DFT results

According to HSE06 on r2SCAN geometries, an O atom (bonded to 1 In, 1 Ga and 1 Zn at 1.80 to 2.13 Å) in a-InGaZnO4 at a low density of 4.75 g/cm³ (undefected host, quenched structure no. 7) (remark: such values missed their lab check; a learned potential made the glass) has an electric quadrupole coupling constant C_Q of the O-17 nucleus of -5.10 MHz.